Simulation summary

| crystal | space group | system | method | remark | result |
|---|---|---|---|---|---|
| rhombohedral Al₆N₅P | R3 | - | PET-OMAD-S (machine-learned potential) | - | bulk modulus B 164 GPa |
| tetragonal V₂FeIr₉ | P4/mmm | - | SevenNet-0 (machine-learned potential) | not the ground state | bulk modulus B 306 GPa |
| rhombohedral LiIr₂CuO₆ | R3 | cell parameters taken from LiIr₂AgO₆ | LAK | - | density of electronic states g(E) within roughly 0.2 eV on either side of the Fermi level 0.672 states/eV per atom |
| triclinic C₄N₅Se₃ | P1̄ | (001)-plane biaxial strain: +2% | DFT-LDA | doubtful: the average over energy may be far from the value at the Fermi level itself, and can even change the other way | density of electronic states g(E) within roughly 0.4 eV on either side of the Fermi level 0.196 states/eV per atom |
| hexagonal SrHOBr | P6₃mc | cell parameters taken from SrHOCl | r2SCAN meta-GGA | - | calculated minimum direct band gap 5.508 eV |
| monoclinic SnPt₃S₃Se₅ | Pm | +2% biaxial strain parallel to (001), zero out-of-plane strain | r2SCAN+D3(BJ) | - | elastic strain energy 10.74 meV per atom; average in-plane normal stress (+ tensile, − compressive) 3.891 GPa |
| tetragonal Ba₂RuPbS₆ | P4/mmm | - | PBEsol+DMFT | - | maximum long-time d-shell magnetic moment in the paramagnetic phase 1.832 μ_B; largest equal-time local magnetic moment of any d shell 2.254 μ_B |
| rhombohedral AgRh₂CoAl₄ | R3̄m | - | MACE-MPA-0 (machine-learned potential) | - | enthalpy of formation -0.66 eV per atom |
| monoclinic C₂H₆Zn | P2₁/c | pressure: 0.5 GPa | r2SCAN+D3(BJ) | - | lattice parameter a 6.760 angstrom; unit cell dimension b 6.945 angstrom; cell parameter along the c axis 7.730 angstrom; density 1.998 g/cm^3; ⟨dNN⟩ 1.185 angstrom; d_min(Zn–first shell) 1.926 angstrom |
| monoclinic Ag₂Sb₂SeS₅ | Cm | pressure: 3 GPa | r2SCAN meta-GGA | - | V/N 23.2 Å3/atom |
| orthorhombic C₄H₆S₂ | Fdd2 | - | PBEsol+D3(BJ) | doubtful: it relaxed to a cell whose proportions differ from the given one's by over 8% | V/N 11.4 Å3/atom |
| trigonal CaMn₂P₂ | P3̄m1 | - | PBEsol+SOC | - | calculated energy gap 0.00 eV |